Al5W (P6_322), substitutional Cl impurity at the Al site, Al 2b site | r²SCAN + defect scattering theory (remark: not checked against measurements; only the initial slope, as a whole at.% may add far less) | direction-averaged residual resistivity per atomic percent in the dilute limit: 15.6 μΩ cm per at.% | residual resistivity increase per at.% of defects along [100], dilute limit: 12.3 μΩ cm per at.% | c-axis residual resistivity per atomic percent in the dilute limit: 22.2 μΩ cm per at.%
m-phase HfO2 (P21/c) with a silicon content of 18.8% of all cations, stress-free, one quasi-random Hf26Si6O64 cell | r²SCAN (remark: the monoclinic phase is strongly distorted) | average clamped static dielectric constant: 20.2 | lowest principal static dielectric constant at constant strain: 16.9 | median principal value of the static relative permittivity tensor, constant strain: 21.2 | greatest principal value of the static relative permittivity tensor at zero strain change: 22.5
clean Si0.5Ge0.5(001)-(2×1) at the in-plane lattice constant of Si (−2.0% strain), reaction AsH3(g) → AsH2* + H* (dissociative adsorption) at the two atoms of one dimer (bare Ge and bare Ge), 2.36 nm² cell | RPBE//r²SCAN+rVV10 (remark: r2SCAN+rVV10 missed its lab check on barriers; one random arrangement of the alloy) | activation energy from the adsorbed state: 0.79 eV | saddle-point energy relative to the separated reactants: 0.57 eV | reverse reaction barrier: 1.54 eV
Ga2O3 (amorphous), Ga atom (neighbours O at 1.81, 1.86, 1.86 and 1.86 Å; nearest metal Ga at 2.78 Å; 4.67 Å from the defect) at an O vacancy (charge +1; the missing O was bonded to 3 Ga; nearest metals Ga at 1.7 Å, Ga at 2.5 Å, Ga at 2.6 Å, Ga at 3.6 Å and Ga at 3.6 Å) | HSE06 on r²SCAN geometries (remark: not checked against measurements; a learned potential made the glass; this method's Ga and In couplings were 30 to 70% too small in two measured radicals; the isotropic part lacks core polarization; this form is never the stable one in HSE06) | a_iso for ⁶⁹Ga: 42.8 MHz | ⁶⁹Ga principal hyperfine coupling (smallest in magnitude): 40.6 MHz | principal ⁶⁹Ga HFCC (middle in magnitude): 40.7 MHz | ⁶⁹Ga hyperfine principal value (largest in magnitude): 47.0 MHz
dissociation of adsorbed HCHO into adsorbed CH2 and adsorbed O on the Si-terminated (021) surface of C49-TiSi2 (indexed with a < c < b) | r²SCAN+rVV10//rev-vdW-DF2 (remark: the same calculation in rev-vdW-DF2 missed its lab check) | energy of the activated complex relative to the reactant in the gas phase: -1.44 eV
cobalt (Co) (P6_3/mmc), isolated [2-1-10] nanowire with a diameter of 0.61 nm, made, 7 atoms per repeat | r²SCAN on rescaled PBEsol geometries (remark: not checked against measurements) | formation energy per atom relative to the parent bulk crystal at 0 K: 1.162 eV/atom | excess energy per unit nominal surface area at 0 K: 2.71 J m⁻²
CHNH* dissociation into CH* and NH* on the N/Ti-terminated TiN(100) surface | optB88-vdW//rev-vdW-DF2 (remark: not checked against measurements) | energy change of the surface reaction, each species adsorbed on its own: 1.17 eV
single F atom inserted into amorphous MoN, mean over cells, without zero-point energy | RPBE on rescaled r²SCAN geometries (remark: not checked against measurements; a most stable site has a host atom moved to another place, and a lower one may have been missed; a learned potential made the glass) | E_sol (most stable site, per atom, vs. F2 gas): -2.65 eV
Mo (110), bare, reaction AlEt3 → AlEt2* + Et* (AlEt3 = triethylaluminium) at a full inhibitor layer of butanethiol (bound by BuSH → C4H9S* + ½ H2; 5.9 per nm²), less one molecule per cell,, 1.54 nm² cell, gas at 10 Pa | transition-state theory on rev-vdW-DF2//r²SCAN+rVV10 (remark: not checked against measurements; from a constrained structure, not a true saddle; the inhibitors move aside, over an unknown barrier; the top may be a constrained point on the way into the layer; with estimated vibrations) | log10 of the net turnover frequency in s⁻¹ at 150 °C, neglecting competing reactions: -36.5 | log10 of the net turnover frequency in s⁻¹ at 250 °C, neglecting competing reactions: -30.0 | log10 of the net turnover frequency in s⁻¹ at 350 °C, neglecting competing reactions: -25.5
the gas-phase reaction CoCp(CO) + SiH3NHSiH3 → CoH(N(SiH3)2)Cp(CO), second reactant: a molecular model of an imide bridge; surface modeled: silicon nitride | ωB97M-V//ωB97X-D3(BJ) (remark: not checked against measurements) | 298 K activation enthalpy for the triplet channel measured from the separated-reactant asymptote: 121.6 kJ mol⁻¹
amorphous Al2O3 with 7.2 OH/nm², reaction [C6H6N]* + MoOCl4 → Cl* + [C6H6N]MoOCl3 at a full inhibitor layer of aniline (bound by aniline + OH* → C6H6N* + H2O; 4.5 per nm²), less one molecule per cell,, 1.11 nm² cell, gas at 10 Pa | transition-state theory on optB88-vdW//r²SCAN+rVV10 (remark: not checked against measurements; from a constrained structure, not a true saddle; one patch of a glass that a learned potential made; the slab has a lower form; with estimated vibrations) | Arrhenius activation energy Ea with the adsorbed state as initial state, T = 400 °C: 0.85 eV | log10 of the first-order rate constant for reaction of the adsorbed species, in s⁻¹, at 400 °C: 6.9 | log10 of the reactive uptake coefficient at 400 °C: -1.5
N on O's site in amorphous In-Ga oxide (In:Ga = 2:1), mean over sites | HISS (remark: a learned potential made the glass; not checked against measurements, and a related check on crystals missed; a single hole may be bound too weakly) | effective correlation energy U_eff: 0.22 eV